Calculated properties

r2SCAN+U+rVV10 predicts that LiFe3Cl8 (space group C2/m) has an electron mass within layers of 11 m_e, an electron density of states mass of 18 m_e, an effective density of conduction states at 300 K of 1.9e+21 per cm³, a distance to the next conduction band of its spin of 0.00 eV, a hole mass of 6.0 m_e and a hole mass within layers of 4.0 m_e.
r2SCAN+rVV10 predicts that monoclinic PbSnI₄ (space group #12) has an electron mass within layers of 0.27 m_e, an electron density of states mass of 0.43 m_e, an effective density of conduction states at 300 K of 7.1e+18 per cm³, a distance to the next conduction band of 0.50 eV, a hole mass of 1.2 m_e and a hole mass within layers of 1.4 m_e.
r2SCAN+rVV10 gives SnGe2F8 (space group C2/m) an electron mass within layers of 0.93 m_e, an electron density of states mass of 4.2 m_e, an effective density of conduction states at 300 K of 2.2e+20 per cm³, a distance to the next conduction band of 2.19 eV, a hole mass of 2.7 m_e and a hole mass within layers of 2.5 m_e.
r2SCAN+rVV10 predicts that monoclinic BiAsN (space group #8) has an electron mass within layers of 0.21 m_e, an electron density of states mass of 1.5 m_e, an effective density of conduction states at 300 K of 4.6e+19 per cm³, a distance to the next conduction band of 0.70 eV, a hole mass of 0.64 m_e and a hole mass within layers of 0.43 m_e.
r2SCAN+rVV10 gives orthorhombic Zr(SO₄)₂·4H₂O (space group #70) an electron mass within layers of 4.7 m_e, an electron density of states mass of 8.5 m_e, an effective density of conduction states at 300 K of 6.3e+20 per cm³, a distance to the next conduction band of 0.00 eV, a hole mass of 6.5 m_e and a hole mass within layers of 7.0 m_e.
r2SCAN+U+rVV10 predicts that Ti2IBrCl2 (space group Pmn21) has an electron mass within layers of 5.1 m_e, an electron density of states mass of 6.7 m_e, an effective density of conduction states at 300 K of 4.4e+20 per cm³, a distance to the next conduction band of its spin of 0.00 eV, a hole mass of 11 m_e and a hole mass within layers of 7.4 m_e.
r2SCAN+rVV10 gives monoclinic NH₄Gd(C₂O₄)₂·H₂O (space group #13) an electron mass within layers of 2.2 m_e, an electron density of states mass of 2.4 m_e, an effective density of conduction states at 300 K of 9.1e+19 per cm³, a distance to the next conduction band of its spin of 0.18 eV, a distance to the conduction bottom of the other spin of 0.02 eV and a hole mass of 4.9 m_e.
r2SCAN+rVV10 gives monoclinic Na₂IrH₇ (space group #15) an electron mass within layers of 0.73 m_e, an electron density of states mass of 0.95 m_e, an effective density of conduction states at 300 K of 2.3e+19 per cm³, a distance to the next conduction band of 0.78 eV, a hole mass of 1.9 m_e and a hole mass within layers of 1.7 m_e.